DFT results

Formula  System  Theory  Remark  Log10 of the reaction probability per collision (100 °C, high-pressure limit)  Log10 of the reaction probability per collision (200 °C, high-pressure limit)  Log10 of the reaction probability per collision (300 °C, high-pressure limit)  Log10 of the reaction probability per collision (400 °C, high-pressure limit)
gas-phase reaction of Rh(acac)(cod) with SiH2Cl2 to give Rh(SiH2Cl)(acac)(cod)Cl  acac: acetylacetonate, cod: 1,5-cyclooctadiene  transition-state theory with Eckart tunneling on ωB97M-V//ωB97X-D3(BJ)  this method missed its lab check on rates; a lower saddle may exist; may be far slower at low pressure  -15.2  -13.3  -12.1  -11.2